{"compound": "W at the Σ3 (110) twist grain boundary in bcc Mo", "system": "substituting for Mo, 2.37 solute atoms per nm²", "method": "r2SCAN + Landauer transport", "remark": "this method missed its lab check on pure metals' clean boundaries; the solute hardly binds there; the solute's site lies off the boundary plane; may not be converged", "segregation-induced change in GB specific resistance [fΩ m²]": 0.006, "RA [fΩ m²]": 0.766, "mean electron reflection probability [%]": 47.0, "Landauer conductance per unit cross-sectional area [×10¹⁵ S/m²]": 0.6135}
{"compound": "Cl at the (10-12)[1-210] symmetric tilt grain boundary in hcp Ru", "system": "taking the place of ruthenium atoms, 5.84 solute atoms per square nanometre", "method": "PBEsol + Landauer transport", "remark": "the same calculation in r2SCAN missed its lab check on pure metals' clean boundaries; may not be converged", "segregation-induced change in GB specific resistance [fΩ m²]": 0.359, "RA [fΩ m²]": 0.904, "mean electron reflection probability [%]": 61.0, "Landauer conductance per unit cross-sectional area [×10¹⁵ S/m²]": 0.6751}
{"compound": "S at the Σ13 (320)[001] symmetric tilt grain boundary in fcc Cu", "system": "substituting for Cu, 1.45 solute atoms per nm²", "method": "PBEsol + Landauer transport", "remark": "the same calculation in r2SCAN missed its lab check on pure metals' clean boundaries; may not be converged", "segregation-induced change in GB specific resistance [fΩ m²]": 0.209, "RA [fΩ m²]": 0.325, "mean electron reflection probability [%]": 27.5, "Landauer conductance per unit cross-sectional area [×10¹⁵ S/m²]": 0.8461}
{"compound": "Ag-on-Al substitutional defect at a CsCl-type RuAl Σ5 (310)[001] symmetric tilt CSL boundary", "system": "3.55 solute atoms/nm²", "method": "LAK + Landauer transport", "remark": "the same calculation in r2SCAN missed its lab check on pure metals' clean boundaries; the functionals differ widely on the added resistance; may not be converged", "segregation-induced change in GB specific resistance [fΩ m²]": 0.3, "RA [fΩ m²]": 2.87, "mean electron reflection probability [%]": 78.9, "Landauer conductance per unit cross-sectional area [×10¹⁵ S/m²]": 0.2748}